First-principles data

We ran linear response in r2SCAN on Dy5AsSe5 [C2/m, no. 12] and found that its dimensionless e-ph coupling constant is 0.27.
We ran Boltzmann equation in the hybrid HSE06, with Co's mass set to 27 on CoSc(BO3)2 [R-3, no. 148] (temperature: 300, mass of: Co, mass: 27.0) and found that its wave-like tunneling fraction of κL at 300 K from the HSE06 Boltzmann transport equation with one element's atomic mass altered is 1.21 %, its Γ_4ph/Γ_total of heat-carrying modes (300 K, BTE, HSE06, modified mass for one element) is 2.9 %, its 50% heat accumulation mean free path Λ50 at 300 K from the Boltzmann transport equation (HSE06, mass substitution on one element) is 52.7 nm, its a-axis phonon thermal conductivity κph at T = 300 K from HSE06 Boltzmann transport with one element's mass artificially changed is 29.54 W/m·K, its lattice thermal conductivity along the b axis at 300 K from the Boltzmann transport equation in HSE06 with the atomic mass of one element changed is 29.54 W/m·K and its κ_lat,c (300 K, BTE, HSE06, mass substitution on one element) is 22.56 W/m·K.
We ran DFT (r2SCAN) on ZnAlON [Pmc2_1, no. 26] and found that its atomic volume is 11 Å³/atom.
When BaAg2SnTe4 [I222, no. 23] is calculated with r2SCAN+rVV10, the atomic volume is 34 Å³/atom.